LDA on r2SCAN+rVV10 geometries run on freestanding HfO2 membrane with (011) faces and 4 cation layers, derived from the polar oIII polymorph (Pca2_1), polar axis c, 1×2 cell, with 1 × (O²⁻ added on the positive face and O²⁻ taken off on the negative face) per 74 Å² cell, faces named by its polarization as cut (remark: not checked against measurements; the film left that phase as it relaxed, and what it became depends on the search) finished: excess energy per surface area (mean of both faces, relative to the crystal) = 1.671 J/m², energy relative to the bulk monoclinic (P21/c) phase = 1016.8 meV per cation, energy change from the bare film (per pair of charges put on the faces, negative if favorable) = -3.031 eV, vacuum level at the polarization's positive face minus that at its negative face = 0.73 eV
PBEsol on r2SCAN+rVV10 geometries run on freestanding ZrO2 membrane with (101) faces and 8 cation layers, derived from the polar oIII polymorph (Pca2_1), polar axis c, with 3 × (O added as a peroxide) on each face per 37 Å² cell (remark: not checked against measurements; includes the effect of the field from its faces' net charge) finished: excess energy per surface area (mean of both faces, relative to the crystal and free O2 at 0 K) = 1.945 J/m², energy relative to the bulk monoclinic (P21/c) phase and free O2 at 0 K = 615.1 meV per cation, energy change from the bare film (per O added as a peroxide, taking up O2, negative if favorable) = 0.125 eV
r2SCAN on r2SCAN+rVV10 geometries run on freestanding (001)-oriented tetragonal Hf0.5Zr0.5O2 (P42/nmc) thin film with a thickness of 8 cation layers, indexed on a 3.6 × 3.6 × 5.2 Å cell, Hf and Zr in alternate planes, with 2 × (O replaced by 2 F) on each face per 26 Å² cell (remark: not checked against measurements; the film left that phase as it relaxed, and what it became depends on the search) finished: excess energy per surface area (mean of both faces, relative to the crystal and free HF and H2O at 0 K) = -1.376 J/m², energy relative to the bulk monoclinic (P21/c) phase and free HF and H2O at 0 K = -161.5 meV per cation, energy change from the bare film (per O replaced by 2 F, taking up HF and giving off H2O, negative if favorable) = -2.243 eV, magnitude of the difference between its faces' vacuum levels = 0.00 eV